Computed values

Formula	Space group	Case	Functional	Remark	Result
wurtzite AlN	P63mc	S on N's site next to Zn on Al's site, charge +1, spin 1/2, about Cs symmetry, nucleus: N with 3 Al at 1.91 Å and 1 Zn at 2.14 Å, with the most spin	hybrid DFT (HSE06)	-	isotropic ¹⁴N hyperfine coupling a 16.5 MHz; axial ¹⁴N hyperfine coupling b (A∥ = a + 2b) 28.6 MHz; quadrupole coupling eQVzz/h of ¹⁴N 5.26 MHz; field-gradient asymmetry η 0.02; net spin on the atom (in its Voronoi cell) 0.593 electrons; net s spin on the atom (in its PAW sphere) 0.014 electrons
alpha-gallium mononitride	-	In<sub>Ga</sub>–F<sub>i</sub> pair, charge 0, spin 1/2, about C1 symmetry, nucleus: N with 4 Ga at 1.93 to 1.95 Å, 2.77 Å from the atom with the most spin	PBEsol on HSE06 geometries	this charge is never the stable one	isotropic ¹⁴N hyperfine coupling a 8.10 MHz; axial ¹⁴N hyperfine coupling b (A∥ = a + 2b) 3.35 MHz; quadrupole coupling eQVzz/h of ¹⁴N -0.23 MHz; net spin on the atom (in its Voronoi cell) 0.063 electrons